First-principles data

Q: What does the Bethe-Salpeter equation for an X-ray absorption spectrum (on r2SCAN's bands) give for F3NO (Cc)?
A: The BSE absorption cross-section at the first F K-edge peak is 4.471 Mb.